{"compound": "ScPtGa", "space_group": "Pnma", "method": "PBEsol + Boltzmann transport", "remark": "the same calculation in r2SCAN missed its lab check", "phonon-limited resistivity at 673 K (along a) [μΩ cm]": 53.4, "phonon-limited resistivity at 673 K (along b) [μΩ cm]": 63.2, "phonon-limited resistivity at 673 K (along c) [μΩ cm]": 102, "phonon-limited resistivity at 673 K (averaged over directions) [μΩ cm]": 67.6}